SCAN gives Li<sub>6</sub>BiSb (P4/mmm, #123) (remark: doubtful: it includes the strain energy of another functional's geometry) an energy of mixing from Li3Sb and Li3Bi in the Fm-3m structure of 2.644 meV/atom.